Simulation summary

According to HSE06, an O vacancy with 2 N in place of 2 O beside it near the interface of Al2O3 on Si(001) (interface 1 (upper Si(001) against Al2O3) + 0.2 Å into a-Al2O3) (remark: one site in one model; includes a wider rearrangement of the stack; not checked against measurements) has a passivation reaction energy (exothermic negative), exchanging atoms with N2 and O2 gas molecules, Fermi level at mid-gap of silicon of 7.84 eV.
According to HSE06, an O vacancy with 2 N in place of 2 O beside it near the interface of orthorhombic HfO2(100) on amorphous SiO2 (0.3 Å into the orthorhombic HfO2 from interface 1) (remark: one site in one model; the defect moves or rebonds away from this site; includes a wider rearrangement of the stack; not checked against measurements) has a passivation reaction energy (negative if exothermic) exchanging atoms with N2 molecules and O2 molecules (Fermi level at mid-gap of orthorhombic HfO2) of 5.42 eV.